First-principles data

r²SCAN ΔSCF on r²SCAN+rVV10 geometries predicts that an F atom (bonded to 2 Zn of the surface) of the adsorbed product of the step WF5* → WF4* + F* (earlier: WF6 dissociates at its bond to F) on clean wz-ZnO(10-10) surface (surface coverage 0.75 nm⁻²) (remark: not checked against measurements; the product may have lower forms) has a F 1s core-electron binding energy shift (ΔCEBE) relative to F bound to W in an isolated WF6 molecule of -4.48 eV, a ΔBE_initial(F 1s) vs. F bonded to W in WF6(g) of -3.19 eV and a final-state relaxation contribution to the F 1s chemical shift from fluorine bonded to tungsten in the free WF6 molecule of -1.29 eV.
PBEsol ΔSCF on r²SCAN+rVV10 geometries gives an F atom (bonded to Hf of the surface) of reacted F2 (split into 2 × F (on Hf)) on hydroxylated m-HfO2(001) slab with 7.6 bridge-bonded OH per nm² of surface (surface coverage 0.95 nm⁻²) (remark: not checked against measurements; other products may be lower) a F 1s binding energy shift relative to F bonded to F in gas-phase F2 of -8.21 eV.
r²SCAN ΔSCF on r²SCAN+rVV10 geometries predicts that an F atom (bonded to 2 Al of the surface) of reacted CF2 (split into C (on Al and N) and 2 × F (on Al)) on AlN(0001) with 0.75 F per top-layer Al atom (surface coverage 1.00 nm⁻²) (remark: not checked against measurements; the slab has an unscreened polarization field; other products may be lower) has a F 1s core-electron binding energy shift (ΔCEBE) relative to F bound to C in an isolated CF2 molecule of -1.51 eV, a ΔBE_initial(F 1s) vs. F bonded to C in CF2(g) of 0.69 eV and a final-state relaxation contribution to the F 1s chemical shift from fluorine bonded to carbon in the free CF2 molecule of -2.20 eV.
RPBE ΔSCF on r²SCAN+rVV10 geometries predicts that an F atom (bonded to S, and to Ru of the surface; one of 2 alike) of intact adsorbed SF4 on Ru(0001)-(2×2) with 0.25 ML of O in hcp sites (surface coverage 0.99 nm⁻²) (remark: not checked against measurements; at best metastable, as a reacted form is lower; a bond of the surface opens) has a ΔE_B(F 1s) + Φ(adsorbate-free surface), relative to gaseous SF4 F bonded to S at 1.66 Å of -3.77 eV.